First-principles data

Formula & System & Method & Remark & φ (uncoated substrate) [eV] \\
\hline
bare Cu(100) & ordered monolayer of the thiol C12H26S (R-SH → RS* + ½ H2, R = dodecyl), 3.94 molecules per nm², 1 per cell & r2SCAN+rVV10 on rev-vdW-DF2 geometries & not checked against measurements & 4.66 \\